Calculated properties

| Formula | Space group | Functional | Remark | Magnetic moment [μ_B/atom] |
|---|---|---|---|---|
| BeGeN2 | I-42d | r2SCAN | - | 0.00 |
| B8 C4 Mo7 Sc4 V1 | #38 | r2SCAN | - | 0.00 |
| P1 Ta3 | #82 | r2SCAN | - | 0.00 |
| tetragonal Zn3P2 | - | r2SCAN | - | 0.00 |
| Bi2Re3O12 | I4/mmm | r2SCAN | - | 0.00 |
| Ga2 Te2 Y3 | #187 | r2SCAN+rVV10 | the magnetic order is undecided | 0.00 |
| Al7 Nd3 Pt2 | #166 | r2SCAN | 4f moments left out | 0.00 |
| C1 Ga1 Ta1 W1 | #186 | r2SCAN | - | 0.00 |
| P1 Sc3 | #62 | r2SCAN | - | 0.00 |
| Ga4 O12 Ti3 | #12 | r2SCAN | - | 0.00 |
| Ga1 Ir5 Ti2 | #123 | r2SCAN | - | 0.00 |
| Al1 Li1 O6 Pt2 | #146 | r2SCAN | - | 0.00 |
| Bi3 Sc4 Te1 | #65 | r2SCAN+rVV10 | - | 0.00 |
| rock-salt HgO | #225 | r2SCAN+rVV10 | - | 0.00 |
| Sc3ZrO | P4/mmm | r2SCAN | - | 0.00 |
| C2 Hf1 W1 | #194 | r2SCAN | - | 0.00 |